We ran r2SCAN-D4/SMD//B3LYP-D4 on rupture of the silicon–carbon bond of the low-k organosilicate model compound Si(OH)F$_2$-CH$_3$ by HF in an aqueous medium (explicit solvation by 3 further H2O, 1 mol dm⁻³ etchant, by an associative mechanism) (remark: this method missed its lab check; the change with temperature is unreliable) and found that its lg(k/s⁻¹) per bond from Eyring theory at 80 °C and c(etchant) = 1 mol/L is -7.9.